r2SCAN gives a Ti-for-Nb substitution (Ti_{Nb}) (site 4 of 4) in trigonal ordered Ta0.5Nb0.5N (space group P3m1) (with 25% titanium) a lattice parameter a of 2.956 Å, a c lattice constant of 22.17 Å, an average nearest-neighbor distance at the 6-coordinate dopant site of 2.157 Å and a relative variation of the volume per atom of -1.304 %.

r2SCAN predicts that a Sb-for-Se substitution (Sb_{Se}) in rhombohedral Ag3TeSe3Br (space group R3m) (site fraction 1/12) has a lattice parameter a of 8.240 Å, a c lattice constant of 11.97 Å, an average nearest-neighbor distance at the 4-coordinate dopant site of 2.742 Å and a relative variation of the volume per atom of 0.780 %.

r2SCAN predicts that trigonal Ge2Si (space group P31m) has a lattice parameter a of 6.818 Å and a c lattice constant of 6.493 Å.

r2SCAN predicts that a B-for-N substitution (B_{N}) (site 3 of 3) in orthorhombic HfSc4N5 (space group Immm) (with 20% boron) has a lattice parameter a of 3.200 Å, a b-axis length of 4.576 Å, a c lattice constant of 16.46 Å, an average nearest-neighbor distance at the 6-coordinate dopant site of 2.353 Å and a relative variation of the volume per atom of 5.820 %.

r2SCAN gives a Ge-for-Ga substitution (Ge_{Ga}) (site 3 of 3) in monoclinic Ga6Ni6Hf (space group C2/m) (site fraction 1/12) a lattice parameter a of 9.431 Å, a b-axis length of 8.509 Å, a c lattice constant of 4.925 Å, an average nearest-neighbor distance at the 6-coordinate dopant site of 2.418 Å and a relative variation of the volume per atom of 0.056 %.

r2SCAN gives a Sb-for-Te substitution (Sb_{Te}) in orthorhombic BiInTe (space group Pnma) (with 12.5% antimony) a lattice parameter a of 17.29 Å, a b-axis length of 4.440 Å, a c lattice constant of 5.622 Å, an average nearest-neighbor distance at the 3-coordinate dopant site of 2.836 Å and a relative variation of the volume per atom of -0.357 %.

HSE06 predicts that an As-for-Ge substitution (As_{Ge}) in ilmenite-type magnesium metagermanate (site fraction 1/8) has a lattice parameter a of 4.961 Å, a c lattice constant of 13.76 Å, an average nearest-neighbor distance at the 6-coordinate dopant site of 1.980 Å and a relative variation of the volume per atom of 1.159 %.

PBEsol gives a Eu-for-Sr substitution (Eu_{Sr}) in monoclinic ordered Sr0.5Ca0.5N2 (space group C2) (site fraction 1/4) a lattice parameter a of 6.381 Å, a b-axis length of 3.990 Å, a c lattice constant of 6.535 Å, an average nearest-neighbor distance at the 10-coordinate dopant site of 2.612 Å and a relative variation of the volume per atom of -1.483 %.

r2SCAN predicts that a W-for-Hf substitution (W_{Hf}) (14-fold site) in rhombohedral AlRu4Hf3 (space group R-3m) (site fraction 1/12) has a lattice parameter a of 4.473 Å, a c lattice constant of 21.99 Å, an average nearest-neighbor distance at the 14-coordinate dopant site of 2.888 Å and a relative variation of the volume per atom of -0.682 %.

r2SCAN gives a Mg-for-In substitution (Mg_{In}) in rhombohedral ordered In0.2Al0.8As0.2Sb0.8 (space group R3m) (site fraction 1/4) a lattice parameter a of 4.325 Å, a c lattice constant of 53.75 Å, an average nearest-neighbor distance at the 4-coordinate dopant site of 2.743 Å and a relative variation of the volume per atom of -0.542 %.

r2SCAN predicts that a Nb-for-Mo substitution (Nb_{Mo}) (site 3 of 5) in orthorhombic ordered W0.375Mo0.625 (space group Pmm2) (site fraction 1/20) has a lattice parameter a of 3.160 Å, a b-axis length of 4.473 Å, a c lattice constant of 8.947 Å, an average nearest-neighbor distance at the 8-coordinate dopant site of 2.755 Å and a relative variation of the volume per atom of 0.395 %.

HSE06 gives tetragonal BaHAt (space group P4/nmm) a lattice parameter a of 4.767 Å, a c lattice constant of 8.166 Å, a density of 6.233 g/cm^3, a mean NN distance of 3.027 Å and a shortest interatomic contact of 2.720 Å.

r2SCAN predicts that trigonal GaBaP2O8 (space group P-3) has a lattice parameter a of 4.961 Å and a c lattice constant of 7.460 Å.

PBEsol predicts that a Co-for-Fe substitution (Co_{Fe}) (next to 4 Fe, 4 Ni and 4 Pd) in tetragonal Ni2Pd2PtFe5 (space group P4mm) (with 10% cobalt) has a lattice parameter a of 2.612 Å, a c lattice constant of 18.02 Å, an average nearest-neighbor distance at the 12-coordinate dopant site of 2.571 Å and a relative variation of the volume per atom of -0.384 %.

r2SCAN gives a Zr-for-Ca substitution (Zr_{Ca}) in monoclinic ZnRuCa (space group C2/m) (site fraction 1/12) a lattice parameter a of 9.239 Å, a b-axis length of 5.400 Å, a c lattice constant of 5.166 Å, an average nearest-neighbor distance at the 16-coordinate dopant site of 3.118 Å and a relative variation of the volume per atom of -0.905 %.

r2SCAN predicts that a Ni-for-Pd substitution (Ni_{Pd}) (site 2 of 2) in monoclinic Pd4YP2 (space group C2/m) (site fraction 1/16) has a lattice parameter a of 4.080 Å, a b-axis length of 13.04 Å, a c lattice constant of 4.157 Å, an average nearest-neighbor distance at the 2-coordinate dopant site of 2.220 Å and a relative variation of the volume per atom of -1.087 %.